Computed values

Formula & Symmetry & Case & Functional & Result \\
\hline
CaMgSe$_2$ & R$\bar{3}$m & - & r2SCAN+rVV10 & enthalpy of formation -1.89 eV per atom \\
ZrB12 & Fm-3m & spin-orbit: if heavy & isotropic Eliashberg theory in r2SCAN & r2SCAN-based isotropic Migdal–Eliashberg critical temperature corrected for spin-orbit interaction where applicable 5.2 K \\
In4Ga3Al & I4/mmm & - & r2SCAN+rVV10, from the Fermi surface & average plasma frequency 10.18 eV \\
Mg3Zn(O2)4 & R-3 & temperature: 300 & DFT-r2SCAN & lattice thermal conductivity along the most conductive direction at room temperature (BTE, r2SCAN) 15.37 W/m·K; κ$_L$ (avg., isotopically pure, 300 K, r2SCAN-BTE) 15.56 W/m·K; four-phonon scattering rate of heat-carrying phonons normalized to their total rate at room temperature (Boltzmann equation, r2SCAN functional) 5.0 %; cutoff MFP giving half of the total lattice thermal conductivity at room temperature by the BTE with the r2SCAN meta-GGA 36.0 nm; κ$_L$ along a at room temperature (BTE, r2SCAN) 14.82 W/m·K; BTE-calculated b-direction phonon thermal conductivity κ$_{ph}$ at room temperature in r2SCAN 14.82 W/m·K \\
Ga8Ge2As8H9Cl8F & P3m1 & - & DFT-HSE06 & calculated min. direct gap 1.57 eV; bandgap calculated with spin–orbit coupling (SOC) 1.46 eV \\
CsCoGe$_2$O$_6$ & P$\bar{3}$1m & temperature: 300 & Boltzmann equation in r2SCAN+U & κ$_l$,avg (300 K, phonon BTE, r2SCAN+U) 13.64 W/m·K; mean fractional phonon linewidth ⟨Γ/ω⟩ at room temperature from r²SCAN+U 1.1 %; proportion of κ$_{lat}$ due to intermode phonon tunnelling at room temperature (Boltzmann transport, r²SCAN+U) 2.77 % \\
Sr2CdSb2 & Cmc21 & temperature: 300 & derived from AMSET without the carriers' screening of phonons (r2SCAN's bands fitted to HSE06's, with spin-orbit coupling), and from the phonons' Boltzmann equation (r2SCAN+rVV10) & peak p-type ZT at 600 K with the lattice thermal conductivity scaled from 300 K 0.58 \\
KCu$_2$SbSe$_4$ & I$\bar{4}$2m & - & DFT-HSE06 & calculated band gap 1.16 eV \\
PbV4O9 & P4/n & - & r2SCAN+U & ρ 5.00 g/cm3; decomposition energy ΔE$_d$ (compound minus competing phases) 26 meV/atom \\
Cd$_2$ZnBe$_7$Te$_{10}$ & P$\bar{4}$m2 & - & r2SCAN+rVV10 & volume 25.3 Å³/atom \\
RaSrCu$_4$O$_8$ & Cmmm & temperature: 300 & Boltzmann equation in r2SCAN & isotropic average of the lattice thermal conductivity tensor at room temperature (Boltzmann transport, r2SCAN meta-GGA) 10.76 W/m·K; minimum over directions of the r2SCAN lattice thermal conductivity (LTC) at room temperature 2.51 W/m·K; lattice thermal conductivity anisotropy κ$_{max}$/κ$_{min}$ at room temperature (r2SCAN) 10.5; average frequency-normalised phonon broadening at room temperature at the r2SCAN level 1.7 %; Wigner coherence term as a fraction of the total lattice thermal conductivity at room temperature (r2SCAN, Boltzmann transport) 3.60 % \\
PF3 & P63mc & (0001) surface & r2SCAN+rVV10 & γ$_{surf}$ 0.18 J/m² \\
LuTaC$_2$ & R$\bar{3}$m & - & DFT-r2SCAN & ρ 12.68 g/cm3; decomposition energy ΔE$_d$ (compound minus competing phases) -97 meV/atom; atomization energy per atom 7.63 eV per atom; density of states at the Fermi level 0.13 per eV per atom \\
WMoO$_6$ & P2$_1$/c & - & r2SCAN+U & ρ 5.82 g/cm3; decomposition energy ΔE$_d$ (compound minus competing phases) 4 meV/atom \\
Y$_6$Al$_2$CH & Fm$\bar{3}$m & - & DFT-r2SCAN & enthalpy of formation -0.43 eV per atom \\
rhodium dioxide (RhO$_2$) & P4$_2$/mnm & - & r2SCAN, from the optical spectrum & free-carrier plasma frequency ω$_p$ 3.11 eV \\